Calculated properties

Q: What does HSE06 (relaxed in HSE06) give for F_O in low-density a-InGaZnO4 (5.24 g/cm³) (at an O site originally bonded to Ga at 1.84 Å, Ga at 1.84 Å, Zn at 2.04 Å) (remark: a learned potential made the glass; not checked against measurements; one site in one model)?
A: The Fermi level, counted upwards from the conduction band minimum, at which the ion takes two electrons and parts into a neutral O vacancy and a distant ion (charge +1) is 0.17 eV.